First-principles data

formula  space group  case  theory  remark  result
N$_4$Si$_3$  -  lattice Si atom given an initial recoil energy, β-Si3N4 structure, bonded to 4 N, 182-atom cell at 0 K  r2SCAN molecular dynamics  not checked against measurements  ⟨E$_d$⟩ for any residual damage over 6 randomly chosen directions 62.8 eV; lowest threshold displacement energy for any lasting damage, of 12 directions tried 21.6 eV; average E$_d$ for Frenkel-pair formation, not necessarily of the PKA, over 6 random directions 62.8 eV; lowest threshold displacement energy for a Frenkel pair, not necessarily of the struck atom, of 12 directions tried 21.6 eV
MgO  Fm-3m  lattice O atom given an initial recoil energy, 6 Mg nearest neighbours, 184-atom supercell, 0 K  r2SCAN molecular dynamics  this method missed its lab check in oxides  ⟨E$_d$⟩ for any residual damage over 6 randomly chosen directions 39.4 eV; lowest threshold displacement energy for any lasting damage, of 10 directions tried 19.7 eV; average E$_d$ for Frenkel-pair formation, not necessarily of the PKA, over 6 random directions 39.4 eV; lowest threshold displacement energy for a Frenkel pair, not necessarily of the struck atom, of 10 directions tried 19.7 eV